Calculated properties

antiferrodistortive SrTiO3, ruthenium dopant on a titanium site, charge +2, spin 1, about C1 symmetry, nucleus: O with 1 Ru at 1.88 Å, 1 Ti at 2.12 Å and 2 Sr at 2.70 to 2.73 Å, 1.88 Å from the atom with the most spin / HSE (remark: some of the distortion may be the host's own) / net p spin on the atom (in its PAW sphere) 0.068 electrons
non-crystalline In-Zn oxide of metal composition In:Zn = 1:1, O atom (bonded to 2 In and 2 Zn; 2.75 Å from the defect) at an O vacancy (charge +2; the missing O was bonded to 2 In and 2 Zn; nearest metals In at 2.2 Å, Zn at 2.3 Å, Zn at 2.5 Å, In at 2.7 Å and Zn at 2.9 Å) / LAK on r2SCAN geometries (remark: such values missed their lab check; a learned potential made the glass; includes a lasting rearrangement of the glass) / quadrupole coupling C_Q of ¹⁷O 3.20 MHz
reaction NiCp2(g) + HCHO(g) → Ni(s) + 2 CpH(g) + CO(g) / r2SCAN+rVV10//rev-vdW-DF2 (remark: this method missed its lab check, putting depositions too far uphill) / electronic reaction energy -0.08 eV / reaction free energy with each gas at 1 bar (200 °C) -0.83 eV / reaction free energy with each gas at 1 bar (300 °C) -0.97 eV / reaction free energy with each gas at 1 bar (400 °C) -1.12 eV
non-crystalline In-Zn oxide of metal composition In:Zn = 1:5, O atom (bonded to 2 In and 2 Zn; 2.62 Å from the defect) at an O vacancy (charge 0; the missing O was bonded to 2 In and 2 Zn; nearest metals In at 1.5 Å, Zn at 2.0 Å, In at 2.5 Å, Zn at 2.5 Å and Zn at 3.3 Å) / r²SCAN (remark: such values missed their lab check; a learned potential made the glass; includes a lasting rearrangement of the glass) / quadrupole coupling C_Q of ¹⁷O 3.51 MHz / field-gradient asymmetry η 0.38